Compound; System; Theory; Remark; ⁴⁷Ti QCC [MHz]
rutile (TiO2); iridium substitutional on titanium (IrTi), charge +1, spin 1, about D2h symmetry, nucleus: Ti with 6 O at 1.88 to 2.05 Å, 3.61 Å from the atom with the most spin, mean of 4 alike; DD-PBE0 on HSE06 geometries; not checked against measurements; -18.3